Computed values

Task: estimate the r2SCAN result for Hf4AuGa3 [Pmm2].
Answer: volume 19 A^3/atom

Q: What does r²SCAN+U give for NiV2O4(SeO3)2 [P-1]?
A: The C11 is 127 GPa, the C12 is 40.7 GPa, the C13 is 34.6 GPa, the C22 is 212 GPa, the C23 is 31.6 GPa and the C33 is 107 GPa.

Q: What does r²SCAN+rVV10 give for Cs3HoY2S6 [C2/m]?
A: The electron density-of-states effective mass is 1.2 m₀, the CB effective density of states at 300 K is 3.2e+19 cm^-3, the energy separation to the next conduction band is 0.58 eV, the mh is 1.0 m₀, the mdh* is 1.9 m₀ and the NV (300 K) is 6.8e+19 cm^-3.

Task: estimate the r2SCAN result for Zr4Ir7Ga6 [Im-3m].
Answer: free-carrier plasma energy without interband screening 2.16 eV, first (lowest) plasmon energy 15.56 eV, solar absorptance αs (opaque) 47 %, visible light transmittance of a 10 nm film 14 % and average interband contribution to Im(ε) in the 800–2500 nm range 22